Simulation summary

1. TbAuSi in No. 186: PBEsol, harmonic highest phonon frequency calculated with PBEsol 345 1/cm, PBEsol frequency of the most unstable phonon mode (negative, or 0 if no mode is unstable) 0 1/cm, minimum PBEsol ω_opt at Γ (< 0 if imaginary) 70 1/cm, average Au vibrational frequency (PBEsol) 87 1/cm, Au RMS thermal displacement per Cartesian direction at 298 K from PBEsol 0.099 Å, Au RMS thermal displacement per Cartesian direction at 0 K from PBEsol 0.0353 Å